Computed values

Q: What does DFT-PBEsol give for a CrTiAs(11-21) slab in No. 189 (NSP calculation)?
A: The surface formation energy is 2.0 J m-2.

Task: estimate the r²SCAN+rVV10 result for Sr2C3 in No. 12.
Answer: net magnetization 0.0 μ_B/atom

Task: estimate the DFT-r2SCAN result for AlFeSi in No. 43.
Answer: ΔEf -0.2 eV per atom

Q: What does r²SCAN+rVV10 give for BiLi5O in No. 33?
A: The theoretical minimum direct band gap is 1.68 eV.

Task: estimate the r²SCAN+U result for ZrRhMnO5 in No. 55.
Answer: net magnetization 0.5 μ_B/atom

Q: What does r²SCAN+rVV10 give for MoZrAlS5 in No. 119 (remark: the magnetic order is undecided)?
A: The maximum local moment m_max is 0.15 μ_B, the volume magnetization μ0M is 0.01 T, the Fermi-level spin polarization magnitude is 50 % and the E(lowest non-FM order) − E(FM) is 0.0 meV per magnetic atom.

Task: estimate the r²SCAN+rVV10 result for PdHgTl4Se4 in No. 82.
Answer: average volume per atom 28 Å3/atom

Q: What does DFT-r2SCAN give for a GaCuPt2Fe4(101) slab in No. 139?
A: The surface formation energy is 1.8 J m-2.

Task: estimate the r²SCAN+rVV10 result for Zr5Se8 in No. 8.
Answer: net magnetization 0.0 μ_B/atom

Q: What does DFT-r2SCAN give for BiSnLa2 in No. 63?
A: The volumetric mass density is 7.21 g/cm³, the energy relative to competing phases is 25 meV atom⁻¹ and the D(EF) is 0.53 per eV per atom.

Q: What does DFT-r2SCAN give for Al2Cu2O5 in No. 13?
A: The ΔEf is -2.0 eV per atom.

Q: What does DFT-r2SCAN give for Al2FeSi in No. 14 (NSP calculation)?
A: The average volume per atom is 13 Å3/atom.

Q: What does r²SCAN+rVV10 give for HfFeNS2 in No. 2?
A: The ΔEf is -1.2 eV per atom.

Task: estimate the r²SCAN+U result for MoRuAu2O6 in No. 11.
Answer: ΔEf -1.0 eV per atom

Q: What does DFT-r2SCAN give for VCr3Ni3 in P21/m (no spin)?
A: The ΔEf is 0.1 eV per atom.

Task: estimate the DFT-r2SCAN result for RuGd2O5 in No. 12.
Answer: average volume per atom 14 Å3/atom